Calculated properties

Q: What does r2SCAN+rVV10//rev-vdW-DF2 give for WOF* on Si-terminated tetragonal WSi₂(112) with F* preadsorbed at 9.6 nm⁻² (slab area 1.24 × 10⁻¹⁴ cm² per cell) (remark: the same calculation in rev-vdW-DF2 missed its lab check on clean surfaces; the surface itself rearranges; the layer rearranges into a higher form than its reference, and a lower one may exist; may include a further rebuilding of the surface)?
A: The E_ads (negative if bound) is -5.46 eV and the ΔΔE_ads vs. clean surface (positive = weaker binding) is 0.66 eV.

Task: estimate the r2SCAN+rVV10//rev-vdW-DF2 result for the reaction Ru(C6H6)(chd)* → Ru(C6H6)* + chd* on Ru(0001) precovered with 3.8 NH per nm² (1.59 nm² cell, chd: 1,3-cyclohexadiene) (remark: the same calculation in rev-vdW-DF2 missed its lab check on clean surfaces' barriers; the clean surface's value is doubtful; only an estimate, as no saddle converged; it binds differently on the clean surface).
Answer: transition-state energy relative to that on the clean surface, both referenced to the gas phase 3.26 eV

Q: What does PBEsol on HSE06 geometries give for Li on Ga's site next to Zr on Ga's site in beta-Ga2O3 [C2/m] (charge +1, spin 1, on the Ga site with 4 O at a mean 1.84 Å and the Ga site with 6 O at a mean 2.00 Å, about C1 symmetry, nucleus: Ga with 6 O at 1.93 to 2.06 Å, 2.01 Å from the atom with the most spin) (remark: the isotropic part lacks core polarization)?
A: The isotropic hf interaction constant a of ⁶⁹Ga is -37.1 MHz and the b(⁶⁹Ga) (axial hf term, A∥ = a + 2b) is -0.47 MHz.

Task: estimate the result of a mean-field microkinetic model on RPBE//rev-vdW-DF2 (worse than guessing on published processes) for thermal ALD of MoSi2 on Mo/Si-terminated tetragonal MoSi2(110) from MoH2Cp2, then Si2Cl6, then H2 (doses: 10 Pa for 2 s then 100 Pa for 10 s then 100 Pa for 10 s, with 5 s purges) (remark: this model missed its lab check; the precursor already loosens a ligand as it lands; the model has no sink for the precursor's carbon, so any that stays limits growth; some by-products' volatility is assumed; etching, with solid C favoured; that may be false, as this functional puts deposition too far uphill; etching may be this functional's error).
Answer: net growth per cycle (GPC) of Mo at 400 °C -0.57 atoms/nm² and net growth per cycle (GPC) of Si at 400 °C -1.1 atoms/nm²

Q: What does rev-vdW-DF2 give for the reaction Cu(dmap)2* → Cu(dmap)* + dmap* on Al-terminated θ-CuAl2(001) (dmap: 1-dimethylamino-2-propoxide)?
A: The length of the breaking Cu-O bond in the transition state is 3.23 Å, the transition-state imaginary-mode wavenumber with immobile slab atoms, sign dropped is 31 cm-1 and the net charge on the adsorbate at the saddle point (Bader partitioning) is -2.32 e.

Task: estimate the r2SCAN meta-GGA result for a boron-on-magnesium substitution complexed with a boron-on-magnesium substitution in MgO [Fm3̄m] (charge +2, Ci symmetry, local vibrational mode: the 4th highest of 8, shared by the defect's B and B) (remark: its lab check passed, but had no case like this).
Answer: ν_harm 1109 cm-1 and harmonic vibrational wavenumber after ¹¹B → ¹⁰B substitution at both B sites of the defect 1149 cm-1

Task: estimate the PBEsol + non-self-consistent spin-orbit coupling on rescaled r2SCAN geometries result for a suspended (0001)-oriented film, 3.1 nm in thickness, of Al₃Pd₂ [P3̄m1] (30 atomic layers thick, terminated on each side by Al 1.02 Å above the next Pd plane before relaxation, current in the [11̄00] direction at 300 K) (remark: not checked against measurements).
Answer: Sharvin conductance per width GSh/W at a Fermi-level offset of -0.2 eV 22.7 G₀/nm, Sharvin conductance per width GSh/W at a Fermi-level offset of -0.1 eV 22.9 G₀/nm, Sharvin conductance per width GSh/W at a Fermi-level offset of +0.1 eV 20.0 G₀/nm and Sharvin conductance per width GSh/W at a Fermi-level offset of +0.2 eV 20.2 G₀/nm

Q: What does TASK on r2SCAN geometries give for Sn-doped AlN (P63mc, 2.78% of Al sites substituted, 1.3×10²¹ cm⁻³) (periodically repeated neutral dopants, lattice constants fixed at the undoped r2SCAN values, no SOC) (remark: not checked against measurements)?
A: The supercell magnetic moment per dopant atom is 1 μB, the site-projected magnetic moment of Sn is 0.21 μB and the spin moment on the atoms adjacent to Sn is 0.47 μB.

Q: What does PBE0-D3(BJ) on r2SCAN+rVV10 geometries give for the reaction W-O + HCl → W-Cl + H-O of one molecule with one W-O bond in a-WO₃ (one typical bond, r = 1.93 Å, θ(W–O–W) = 109°, nearest neighbors of attacked W: 6 O, of leaving O: 2 W) (remark: barely checked against measurements; a learned potential made the glass; its cells are open ones, with large voids; probably about 0.2 eV too low, to judge by coupled cluster on molecules; the search is unsure in glasses with a metal; the attacked bond doesn't fully break)?
A: The transition state energy ETS (referenced to the free gas and pristine glass) is 0.67 eV and the activation energy Ea from the lowest-energy pre-reaction state at the bond is 1.14 eV.

Q: What does PBEsol ΔSCF on HSE06 geometries give for an O atom (bonded to 1 Si at 1.60 Å and 1 Ga at 1.80 Å with an angle of 119°; 5.8 Å from the defect's centre; 1.1 Å into the amorphous SiO2 from the interface at the Ga face (0001) of GaN) at an O vacancy with added H (charge +1; 0.9 Å into the amorphous SiO2 from the interface at the Ga face (0001) of GaN) in a stack of SiO₂ on the polar planes of GaN (remark: atoms' shifts narrowly missed their lab check; one small model of the interface)?
A: The ΔBE(O 1s) vs. the interior mean of defect-free amorphous SiO₂ is -1.20 eV, the initial-state contribution to the O 1s core-level shift relative to the mean line position inside defect-free amorphous SiO₂ is -0.28 eV and the final-state contribution to the O 1s core-level shift relative to the mean line inside defect-free amorphous SiO₂ is -0.92 eV.

Task: estimate the PBEsol ΔSCF on r2SCAN+rVV10 geometries result for a C atom (bonded to O and Mo; one of 4 alike) of intact adsorbed Mo(CO)6 on bare Cu₂O (111) substrate (adsorption density 0.81 nm⁻²) (remark: not checked against measurements; another termination may be more stable; the surface is metastable, as it has a lower form; partly dissociated, with a bond stretched by over 18%; includes a rearrangement of the slab; a bond of the surface opens; less sure, as electrons probably drifted into a level that the hole pulls down).
Answer: C 1s XPS chemical shift vs. C bonded to O and Mo in gaseous molybdenum hexacarbonyl -1.51 eV

Q: What does BEEF-vdW on rev-vdW-DF2 geometries give for an ordered monolayer of the phosphonic acid C11H25O3P (R-PO(OH)2 → RPO3H* + ½ H2, R = undecyl) on clean nickel (111) surface (surface density 4.81 molecules per nm², 1 in each cell) (remark: not checked against measurements)?
A: The grafting energy per molecule from the vapour onto the ungrafted surface (favourable when negative) is -1.79 eV and the work function of the bare surface is 5.28 eV.

Q: What does LAK on r2SCAN geometries give for a Zn atom (bonded to 4 O; 3.54 Å from the defect) at an O vacancy (charge 0; the missing O was bonded to 2 Ga and 1 Zn; nearest metals Ga at 1.6 Å, Zn at 1.8 Å, Ga at 2.3 Å, Ga at 2.5 Å and Zn at 3.4 Å) in amorphous Ga-Zn oxide (Ga:Zn = 2:1) (remark: such values missed their lab check; a learned potential made the glass)?
A: The nuclear quadrupole coupling constant C_Q of ⁶⁷Zn is 11.8 MHz.

Task: estimate the r2SCAN meta-GGA result for Cl at an interstitial site in amorphous InGaZnO₄ formed by cooling at 3 K/ps (at a site where it rests at charge -1 as a chloride ion, with Cl bonded to Ga at 2.43 Å, In at 2.60 Å, Zn at 2.71 Å, Fermi level at the conduction band minimum, against ½Cl2) (remark: a learned potential made the glass; not checked against measurements; one site in one model; includes a lasting rearrangement of the glass).
Answer: formation energy in charge state -1 -0.93 eV

Q: What does r2SCAN molecular dynamics give for one impact of a neutral 50 eV Ar atom on half-monolayer O on Mo(110), (2×1) structure with O in threefold-coordinated hollow sites (incidence at 75° to the normal, projectile path 1.77 Å from O raised 1.1 Å above the top and 0.94 Å from O raised 1.1 Å above the top, 0 K slab, depths from the highest atom of the host, negative above it) (remark: one trajectory, not a mean)?
A: The E_kin of the projectile at 0.8 fs is 50.02 eV, the E_kin of the projectile at 5 fs is 50.00 eV, the E_kin of the projectile at 9.2 fs is 49.97 eV, the E_kin of the projectile at 13.4 fs is 49.98 eV, the E_kin of the projectile at 17.6 fs is 49.98 eV and the E_kin of the projectile at 21.7 fs is 49.98 eV.

Task: estimate the optB88-vdW//rev-vdW-DF2 result for RhH(CO)₄* → Rh(CO)₄* + H* on Rh(111) precovered with 6.0 CO/nm² (slab area 1.01 × 10⁻¹⁴ cm² per cell) (remark: the same calculation in rev-vdW-DF2 missed its lab check on clean surfaces' barriers; a ligand is bound by another atom than usual; an adsorbed state may be short-lived; it may split as it lands; the layer rearranges into a higher form than its reference, and a lower one may exist).
Answer: ETS − EIS, with the adsorbed reactant as initial state 0.22 eV

Task: estimate the transition-state theory on HSE06-D3(BJ)//r2SCAN+rVV10 result for the reaction NH2(g) + H* → NH3(g) (abstraction by a radical) at a surface N atom on H-covered GaN(000-1) (H on three top atoms in four, 1.05 nm² cell) (remark: r2SCAN+rVV10 missed its lab check on barriers).
Answer: decadic logarithm of the rate per available site in 1/s, from the gas phase over the barrier, at 1 Torr and 700 °C 3.2, decadic logarithm of the rate per available site in 1/s, from the gas phase over the barrier, at 1 Torr and 900 °C 3.3, decadic logarithm of the rate per available site in 1/s, from the gas phase over the barrier, at 1 Torr and 1100 °C 3.4, log10 k (s⁻¹) for barrier crossing from the adsorbed state, 700 °C 9.5, log10 k (s⁻¹) for barrier crossing from the adsorbed state, 900 °C 9.9 and log10 k (s⁻¹) for barrier crossing from the adsorbed state, 1100 °C 10.2

Q: What does r2SCAN on HSE06 geometries give for a tin-on-hafnium substitution complexed with interstitial nitrogen in monoclinic HfO₂ [P2₁/c] (charge +2, spin 1/2, about C1 symmetry, nucleus: Hf with 7 O at 2.06 to 2.27 Å and 1 N at 2.38 Å, 2.38 Å from the atom with the most spin)?
A: The atomic spin population (Voronoi partitioning) is -0.008 electrons.

Task: estimate the DFT (PBEsol) result for (100) cleavage through a layer of substitutional Sb on Fe sites in Fe [Im3̄m] (1 Sb per 4 primitive in-plane unit cells (planar density 3.22 × 10¹⁴ cm⁻²), electrically neutral cell, fracture plane between layers initially 1.39 Å apart) (remark: not checked against measurements).
Answer: energy per unit cross-sectional area to cleave into two relaxed surfaces 4.76 J m-2

Task: estimate the LAK on r2SCAN geometries result for a Zn atom (bonded to 4 O at 1.91 to 2.04 Å) in amorphous Ga-Zn mixed oxide with a molar Ga-to-Zn ratio of 5:1 (defect-free, melt-quenched sample 4) (remark: such values missed their lab check; a learned potential made the glass).
Answer: nuclear quadrupole coupling constant C_Q of ⁶⁷Zn 38.1 MHz

Task: estimate the TASK result for a missing Si atom close to the HfO₂/Si(001) heterointerface (1.6 Å into the Si from interface 2, the lower (001) face of Si against HfO2, at a site bonded to 4 Si) (remark: one site in one model; one charge is only metastable; a nearby site is lower; a lower state of another sort isn't counted; includes a wider rearrangement of the stack; not converged with the cell's size; a charge may be bound only by the small cell; the same calculation in HSE06 missed its lab check).
Answer: Fermi energy relative to the Si VBM at which charge states 0 and -1 are equally stable -0.03 eV

Task: estimate the RPBE on rescaled rev-vdW-DF2 geometries result for Al-terminated NiAl(100) with subsurface interstitial C (1.5 × 10¹⁴ C atoms/cm², most stable position down to a depth of 2.15 Å) (remark: the same calculation in rev-vdW-DF2 missed its lab check on pure metals; the clean slab may be magnetic; a host atom moved far off its site; metastable, as a structure with a displaced host atom lies lower).
Answer: C absorption energy relative to CH₄(g) − 2 H₂(g) (negative if exothermic) 3.59 eV

Task: estimate the rev-vdW-DF2 result for subsurface interstitial F under the Si-terminated ZrSi2(021) surface (axes c < a < b, 1.6 F atoms/nm², most stable site 2.58 to 5.16 Å deep).
Answer: F z-coordinate relative to the top atoms of the clean slab (positive towards vacuum) -3.99 Å, shortest F–Si distance 1.77 Å, shortest F–Zr distance 2.19 Å and AIM atomic charge q_F -0.93 e

Task: estimate the r2SCAN with semicore states result for an O atom (bonded to 2 In and 1 Zn at 1.91 to 2.09 Å) in amorphous In-Ga-Zn oxide (In:Ga:Zn = 1:2:1) (defect-free, quenched sample 5) (remark: such values missed their lab check; a learned potential made the glass).
Answer: nuclear quadrupole coupling constant C_Q of ¹⁷O 4.62 MHz

Q: What does r2SCAN meta-GGA give for interstitial fluorine at the coincidence interface joining Si-terminated NiSi₂(111) and Ta-terminated WC-type TaN(0001) (area per solute 0.88 nm², supercell with 7:12 surface cells, rotation angle 10.9°, in-plane strains in TaN of -1% and -1%) (remark: not checked against measurements; an idealized interface, with no sites tried inside the TaN; the host has moments that may be an artifact; the conductor would break within itself first)?
A: The E_seg^FS, interstitial solute from bulk NiSi₂ to the TaN fracture surface (negative = bound) is -4.82 eV.

Q: What does LAK on r2SCAN geometries give for an In atom (bonded to 5 O; 3.76 Å from the defect) at interstitial H (charge -1; as a hydroxyl; nearest metals Zn at 2.5 Å, In at 2.6 Å, In at 2.6 Å, In at 2.7 Å and In at 3.1 Å) in amorphous In-Zn mixed oxide with a molar In-to-Zn ratio of 5:1 (remark: such values missed their lab check, which had only other elements; a learned potential made the glass; it may ionize in a larger cell; metals trap two of the electrons, and in HSE06 such forms are almost never as stable as charge +1; includes a lasting rearrangement of the glass)?
A: The ¹¹⁵In quadrupolar coupling constant C_Q is 217 MHz.

Q: What does r2SCAN meta-GGA give for an ordered alloy with Ge on 1 of 16 W sites in W [Im-3m] (neutral W15Ge cell of symmetry Pm-3m)?
A: The average lattice constant a (per host unit cell) is 3.159 Å.

Task: estimate the r2SCAN meta-GGA result for an O atom (of a hydroxyl; neighbours Ga at 1.88 Å (which has 4 O), Ga at 1.89 Å (5 O); H at 1.043 Å; 1.04 Å from the defect) at interstitial H (charge +1; as a hydroxyl; nearest metals Ga at 2.3 Å, Ga at 2.6 Å, Ga at 2.8 Å, Ga at 2.8 Å and Ga at 2.8 Å) in amorphous In-Ga mixed oxide with a molar In-to-Ga ratio of 1:5 (remark: not checked against measurements; a learned potential made the glass; without the cell's charged background, about 0.2 eV higher per unit of positive charge; with the core hole its sign may differ).
Answer: O 1s XPS binding energy shift (initial-state approximation) referenced to the mean of all O sites in the defect-free film 1.05 eV and initial-state O 1s core-level binding energy shift relative to the same atom in the defect-free structure 1.45 eV

Task: estimate the r2SCAN+rVV10 result for a Si atom (in Cl3Si; bonded to 3 Cl, and to Zn of the surface) of the adsorbed product of the step Si2Cl6 → SiCl3* + SiCl3* (SiCl3 = trichlorosilyl) on bare wurtzite ZnO(10-10) (coverage 0.75 per nm²) (remark: the product may have lower forms).
Answer: length of the shortest silicon–chlorine bond 2.06 Å, largest bond length d(Si–Cl) 2.17 Å, adsorbate–substrate bond distance d(Si–Zn) 2.39 Å and height h above the top non-H atom of the adsorbate-free slab 2.4 Å

Q: What does PW6B95-D3(BJ)//ωB97X-D3(BJ) give for the pre-reactive complex for the protonolysis reaction Al(CH₃)₂F + HF → Al(CH₃)F₂ + CH₄ in the gas phase (spin singlet) (remark: not checked against measurements)?
A: The ΔH(298 K) relative to separated reactants is -46.9 kJ mol⁻¹.

Q: What does r2SCAN meta-GGA give for a Zn atom (bonded to 4 O; 3.82 Å from the defect) at interstitial H (charge -1; as a hydroxyl; nearest metals Ga at 2.3 Å, Zn at 2.3 Å, Zn at 2.6 Å, Zn at 2.7 Å and Zn at 2.8 Å) in amorphous In-Ga-Zn-O (In:Ga:Zn = 1:3:6) (remark: such values missed their lab check; a learned potential made the glass; metals trap two of the electrons, and in HSE06 such forms are almost never as stable as charge +1)?
A: The nuclear quadrupole coupling constant C_Q of ⁶⁷Zn is -18.9 MHz and the asymmetry parameter of the nuclear quadrupole interaction is 0.68.

Task: estimate the r2SCAN molecular dynamics result for one impact of a neutral 75 eV Ar atom on bare Si(100), with buckled dimers (p(2×2)) (incident along the normal, on a line that passes 1.79 Å from Si at the top and 0.84 Å from Si 1.4 Å below the top, slab at 0 K, at the moment of the greatest force on the projectile) (remark: the slab is thin for this impact; one trajectory, not a mean).
Answer: projectile depth below the topmost host atom (negative if above) 0.68 Å